DFT results

With HSE06 on r2SCAN geometries, we obtain for Mg_Ga at the Ga core of the 30° Shockley partial dislocation in cubic GaP (gallium phosphide) (F-43m, no. 216) (Burgers vector 1/6⟨112⟩, line along ⟨110⟩, glide plane (111), core structure: glide set, with its core atoms paired along the line, one defect per 15.4 Å of line) (remark: not checked against measurements; includes the potential of a charged line, which depends on the cell) a transition level above the bulk valence band (+1/-1, at the core) of 1.04 eV. Calculations on P-site O at a perfect (undissociated) screw dislocation in cubic InP (indium phosphide) (F-43m, no. 216) (Burgers vector 1/2⟨110⟩, line along ⟨110⟩, core structure: glide set, reconstructed with a double period, one defect per 16.7 Å of line) with r²SCAN (remark: not checked against measurements) yield a transition level above the bulk valence band (+1/-1, at the core) of 0.63 eV and a transition level above the bulk valence band (+1/0, in the bulk) of 0.87 eV. Calculations on substitutional Be on the Si site at the interstitial-type Frank partial dislocation in cubic Si (silicon) (Fd-3m, no. 227) (Burgers vector 1/3⟨111⟩, line along ⟨110⟩, fault plane (111), core structure: 5/7 ring, with every atom fourfold, one defect per 15.4 Å of line) with r²SCAN (remark: not checked against measurements) yield a transition level above the bulk valence band (0/-1, in the bulk) of 0.10 eV and a transition level above the bulk valence band (-1/-2, in the bulk) of 0.29 eV. With r²SCAN, we obtain for Mg on Si's site at the Si core of the basal 90° Shockley partial in SiC (P63mc) (4H polytype, Burgers vector 1/3⟨1-100⟩, line along ⟨11-20⟩, glide plane (0001), core structure: glide set, with the double-period reconstruction, one defect per 12.3 Å of line) (remark: not checked against measurements) a transition level above the bulk valence band (+1/0, at the core) of 0.64 eV, a transition level above the bulk valence band (0/-2, at the core) of 1.45 eV, a transition level above the bulk valence band (+1/0, in the bulk) of 0.06 eV, a transition level above the bulk valence band (0/-1, in the bulk) of 0.43 eV and a transition level above the bulk valence band (-1/-2, in the bulk) of 0.89 eV. With HSE06 on r2SCAN geometries, we obtain for S_As at the As core of the Frank partial bounding an intrinsic stacking fault in cubic GaAs (gallium arsenide) (F-43m, no. 216) (Burgers vector b = 1/3⟨111⟩, dislocation line ∥ ⟨110⟩, stacking fault plane (111), most stable core found, defect spacing along the line 16.0 Å) (remark: not checked against measurements; includes the potential of a charged line, which depends on the cell) a transition level above the bulk valence band (+1/-1, at the core) of 0.94 eV.